Calculated properties

We ran PBEsol+U on a (1 1 0) slab of monoclinic Sc$_{2}$CrF$_{8}$ [#12] (5.1 Å film) and found that its net magnetic moment μ is 0.4 μB/atom.

We ran DFT-HSE06 on a (1 1 0) slab of tetragonal Ir$_{5}$CoAl$_{4}$ [#123] (8.4 Å film) and found that its net magnetic moment μ is 0.3 μB/atom.

When a (11$\bar{2}$0) slab of rhombohedral V$_{2}$GaC [#160] (5.8 Å film) is calculated with DFT-PBEsol, the net magnetic moment μ is 0.2 μB/atom.

When a (11$\bar{2}$0) slab of rhombohedral Co$_{4}$Pt$_{2}$Cu [#166] (5.2 Å film) is calculated with optB88-vdW, the net magnetic moment μ is 1.1 μB/atom.

We ran DFT-PBEsol on rhombohedral Fe$_{2}$Co$_{2}$Ni [#160] and found that its net magnetic moment μ is 1.7 μB/atom.

When trigonal Ce$_{2}$GeCl$_{2}$ [#164] is calculated with rev-vdW-DF2, the net magnetic moment μ is 0.4 μB/atom.

We ran DFT-r2SCAN on the (10-11) surface of Ti4Ir2Co [R-3m] (10.9 Å film) (remark: doubtful) and found that its net magnetic moment μ is 0.1 μB/atom.

We ran r2SCAN+rVV10 on a (10$\bar{1}$0) slab of trigonal PdNi$_{5}$ [#164] (8.8 Å film) and found that its net magnetic moment μ is 0.7 μB/atom.

When monoclinic Co$_{2}$Pt$_{2}$Ni$_{3}$ [#12] is calculated with PBEsol+SOC, the net magnetic moment μ is 0.9 μB/atom.

We ran DFT-HSE06 on monoclinic MnCoPt$_{6}$Pd$_{2}$Ni$_{2}$ [#6] and found that its net magnetic moment μ is 0.9 μB/atom.

We ran DFT-HSE06 on a (10$\bar{1}$0) slab of hexagonal MgGdAg [#189] (13.2 Å film) (remark: not the ground state) and found that its net magnetic moment μ is 2.7 μB/atom.

When a (1 1 0) slab of tetragonal Zr$_{5}$RuFe$_{4}$ [#123] (4.5 Å film) is calculated with DFT-HSE06, the net magnetic moment μ is 0.5 μB/atom.